electron-induced ion-pair dissociation of gaseous As(CF3)3 into CF3⁺ and As(CF3)2⁻ by ωB97M-V//ωB97X-D3(BJ) (remark: not checked against measurements) → reaction threshold energy from thermochemistry at 0 K 8.99 eV
2H-aluminium nitride, O_i defect, charge +1, 1 unpaired electron, no free-carrier scattering, 1e20 defects/cm³ by PBEsol (partly with r2SCAN force constants) + T-matrix and Boltzmann transport (remark: the same calculation in r2SCAN missed its lab check on dopants that give free carriers; the defect's scattering is probably a little low; leaves out scattering by the defect's spin or reorientation) → mean phonon-defect scattering rate at 2 THz (force-constant perturbation only) 0.51 ns⁻¹, mean phonon-defect scattering rate at 3 THz (force-constant perturbation only) 3.3 ns⁻¹, mean phonon-defect scattering rate at 4 THz (force-constant perturbation only) 17 ns⁻¹, mean phonon-defect scattering rate at 6 THz (force-constant perturbation only) 130 ns⁻¹, mean phonon-defect scattering rate at 8 THz (force-constant perturbation only) 98 ns⁻¹, mean phonon-defect scattering rate at 12 THz (force-constant perturbation only) 47 ns⁻¹
cubic boron monoarsenide, H_i defect, neutral, 1 unpaired electron, 1e20 defects/cm³ by PBEsol (partly with r2SCAN force constants) + T-matrix and Boltzmann transport (remark: the same calculation in r2SCAN missed its lab check; leaves out scattering by the defect's spin or reorientation; from a small supercell, whose images affect the defect strongly; rough, as an atom is too loosely held to be harmonic) → drop in κ_lat at T = 300 K 85 %, defect-induced thermal resistivity at 300 K 4.4 m K/kW
a-InGaZnO (In:Ga:Zn = 3:1:1), In atom (bonded to 6 O; 2.80 Å from the defect) at an O vacancy holding one H (charge -1; as H on metal; the missing O was bonded to 3 In and 1 Ga; nearest metals Ga at 1.4 Å, In at 2.0 Å, In at 2.5 Å, In at 3.6 Å and Ga at 3.9 Å) by HSE06 on r2SCAN geometries (remark: such values missed their lab check, which had only other elements; a learned potential made the glass; metals trap two of the electrons, and in HSE06 such forms are almost never as stable as charge +1) → ¹¹⁵In quadrupolar coupling constant C_Q 164 MHz
an O vacancy in amorphous In-Zn oxide (In:Zn = 1:2), 156-atom sample no. 6 by HSE06 hybrid DFT (remark: a learned potential made the glass; not checked against measurements; the highest saddle's energy is only estimated) → percolation threshold energy for long-range hopping above the most stable site, charge state +2 1.39 eV
gas-phase dissociation InCl2(NHtBu)⁻ → InCl(NHtBu) + Cl⁻ by ωB97M-V//ωB97X-D3(BJ) (remark: not checked against measurements) → reaction energy for dissociation at 0 K 2.08 eV
gaseous Nb(O)H2⁺, triplet, rearranged, cation of: dihydridooxoniobium by PBE0-D3(BJ)//ωB97X-D3(BJ) (remark: a ground state's spin is unsure) → ΔE_elec(singlet − triplet) 0.19 eV
reaction in which HF2⁻ cleaves the B–O bond of the borosilicate glass model fragment B(OH)F-OSi(OH)3 in an aqueous medium, 3 further explicit waters, etchant at 1 mol/L, associative path by PBE0-D3(BJ)/SMD//B3LYP-D4 (remark: this method missed its lab check) → activation free energy at 25 °C (largest rise from the reactants or any earlier minimum) 58.8 kJ mol⁻¹, log10(k_Eyring/s⁻¹) per bond at 25 °C with 1 mol/L etchant 2.5
gallium-doped tetragonal Hf0.5Zr0.5O2 (space group P42/nmc) with Ga on 6.25% of its cation sites and compensating vacancies on 1.56% of its O sites, clamped to the polar phase's (111) plane at -3% biaxial strain, in its own lowest orientation, one quasi-random Hf15Zr15Ga2O63 cell by DFT-LDA (remark: not checked against measurements; the tetragonal cell is distorted, and is tetragonal only on average) → mean high-frequency relative permittivity 5.17
HF-mediated Si–O bond scission in the SiO2 model cluster Si(OH)F2-OSiH3 in water, 3 further explicit waters, etchant at 1 mol/L, an alternative to the lowest path found, associative path by DLPNO-CCSD(T)/CBS//B3LYP-D4 plus ωB97M-V/SMD solvation (remark: this method missed its lab check) → activation free energy at 25 °C (largest rise from the reactants or any earlier minimum) 46.0 kJ mol⁻¹
clean TiN(100), bis(ethylcyclopentadienyl)ruthenium adsorbed on a full inhibitor layer of butylphosphonic acid (bound by BuPO3H2 → PC4H10O3* + ½ H2; 5.6 per nm²), 1.78 nm² cell, gas at 10 Pa by transition-state theory on r2SCAN+rVV10 (remark: not checked against measurements; its electronic state is in doubt; with estimated vibrations) → log10 of the equilibrium site occupancy (fraction of sites) by the intact molecule at 250 °C, neglecting reactions -10.8
electron-impact fragmentation of Ru(OH)3 gas into the positive ion Ru(OH)2⁺ and the negative ion OH⁻ by PBE0-D3(BJ)//ωB97X-D3(BJ) (remark: not checked against measurements; a ground state's spin is unsure) → reaction threshold energy from thermochemistry at 0 K 10.00 eV